Calculated properties

- La6SiSe2S3 (space group C2/m), (11-2) surface, ending in La6SiSe2S3 over La6SiSe2S3: r2SCAN+rVV10 surface energy 0.8 J/m²
- BaVOF4 (space group Fdd2), (100) surface, ending in OF (out of OF3) over 2 F (out of OF3) and Ba2V2F2: r2SCAN+U surface energy 0.3 J/m²
- H-LaBO3 (space group P21/m), (10-1) surface, ending in 2 O over B: r2SCAN surface energy 0.8 J/m²
- cubic Laves phase SrPd2(100) surface (space group Fd-3m, #227), terminated by half a plane of Sr, with 2 Pd beneath: r2SCAN surface energy 1.1 J/m²
- rutile TiO2 (space group P42/mnm), (101) surface, ending in O over Ti: r2SCAN surface energy 1.3 J/m²; vs measured: TiO2 (rutile, P42/mnm): mean surface energy 2.2 J/m² (calorimetry)
- CrPSe3S(111) surface (space group C2/m, #12), Se-terminated, with CrS beneath: r2SCAN+rVV10 surface energy 0.3 J/m²
- ZrRh2Pt(001) surface (space group P4/mmm, #123), terminated by half a plane of Rh, with ZrPt beneath: r2SCAN surface energy 2.6 J/m²
- Ba3Pt4Al4(100) surface (space group Cmcm, #63), Ba-terminated, with Pt beneath: r2SCAN surface energy 0.8 J/m²